Calculated properties

Q: What does DFT (r2SCAN) give for GdCoC2 (Cc) (remark: without LO-TO splitting)?
A: The top zone-centre optical mode is 1315 cm-1.

Q: What does DFT (r2SCAN) give for Ga2NSb (P3m1) (at p = 15 GPa) (remark: without LO-TO splitting)?
A: The top zone-centre optical mode is 638 cm-1.

Q: What does hybrid DFT (HSE06) give for Al3B3P4As2 (P3m1) (remark: without LO-TO splitting)?
A: The top zone-centre optical mode is 770 cm-1.

Q: What does PET-MAD-S 1.6+D3(BJ) (machine-learned potential) give for Hg2Zn2S3Se (R3m) (remark: without LO-TO splitting)?
A: The top zone-centre optical mode is 326 cm-1.